Calculated properties

HSE06 gives the (11-20) surface plane of CHfTeZr in P-3m1, No. 164 (8.7-Å-thick slab) a work function φ of 4.0 eV.

PBEsol gives the (100) surface plane of In6Mg2Sr in Immm, No. 71 (6.7-Å-thick slab) (remark: doubtful: the cells may differ in a second way, such as a distortion that only some of them made, so their differences needn't come from the stated change) a work function φ of 3.6 eV.

BEEF-vdW predicts that the (110) surface plane of GaMgNiRu in F-43m, No. 216 (4.2-Å-thick slab) has a work function φ of 4.0 eV.

r2SCAN-L predicts that the (110) surface plane of LiRuSiTa in F-43m, No. 216 (14.8-Å-thick slab) has a work function φ of 3.5 eV.

HSE06 predicts that the (111) surface plane of Ba6PdSr2 in Fm-3m, No. 225 (7.2-Å-thick slab) has a work function φ of 2.2 eV.

PBEsol gives a film with its surfaces parallel to the (100) planes of CuNiO2 (~7 Å thick, indexed on the ordered crystal's axes, outermost Cu replaced by Na) a work function φ of 4.6 eV.

r2SCAN+SOC gives the (001) surface plane of Nb11Ta in Immm, No. 71 (14.8-Å-thick slab) a work function φ of 3.5 eV.

HSE06 gives the (100) surface plane of Ge2NiPd2V in P2_1/m, No. 11 (12.4-Å-thick slab) a work function φ of 4.6 eV.

r2SCAN gives the (11-20) surface plane of Co3Fe3Ni in R3m, No. 160 (6.2-Å-thick slab) a work function φ of 4.1 eV.

PBEsol predicts that a film with its surfaces parallel to the (0001) planes of Ag3Au2 (parent-cubic {111} orientation, with a thickness of about 12 Å) has a work function φ of 4.7 eV.

r2SCAN+rVV10 predicts that the (110) surface plane of AlMoNi2 in P4/mmm, No. 123 (5.7-Å-thick slab) has a work function φ of 4.6 eV.

PBEsol gives the (110) surface plane of MoNb3W4 in P4mm, No. 99 (9.0-Å-thick slab) a work function φ of 4.7 eV.

LDA predicts that the (110) surface plane of IrW in P4/mmm, No. 123 (7.8-Å-thick slab) has a work function φ of 5.2 eV.

PBEsol gives the (010) surface plane of Sc3SiTe2 in C2/m, No. 12 (12.0-Å-thick slab) a work function φ of 3.8 eV.

r2SCAN predicts that the (110) surface of Ca2PdAu in Fm-3m (10.0 Å film) has a work function φ of 2.8 eV.

PBEsol predicts that the (11-20) surface of YPd2ZnGa2 in P-3m1 (8.5 Å film) has a work function φ of 4.3 eV.

PBEsol+SOC predicts that a film with its surfaces parallel to the (0001) planes of Mo2Ti3 (~9 Å slab cut parallel to {111} of the cubic parent structure, with V occupying the outermost Ti sites) has a work function φ of 4.2 eV.

TM predicts that the (100) surface plane of As2PdY in P4/nmm, No. 129 (12.0-Å-thick slab) has a work function φ of 4.1 eV.

PBEsol gives the (11-20) surface plane of AuGa3Sc2 in P3m1, No. 156 (8.6-Å-thick slab) a work function φ of 4.4 eV.

HISS predicts that the (100) surface plane of CaLa4Te5 in I4/mmm, No. 139 (9.0-Å-thick slab) has a work function φ of 2.8 eV.

HSE06 predicts that a film with its surfaces parallel to the (010) planes of Ag5Au6Sn (film thickness ca. 9 Å, Miller–Bravais indices {11-20} in the hexagonal parent, Li substitution at the outermost Ag positions) has a work function φ of 3.7 eV.

mBEEF gives the (101) surface plane of AgPdZr4 in P4/mmm, No. 123 (12.6-Å-thick slab) a work function φ of 3.2 eV.

HSE06 predicts that the (100) surface plane of Co2PdPt in P4/nmm, No. 129 (5.3-Å-thick slab) (remark: doubtful) has a work function φ of 4.7 eV.

r2SCAN+D3(BJ) gives a sheet of NbCoTe2 in P3m1 (3 layers) (remark: doubtful) a work function φ of 4.9 eV.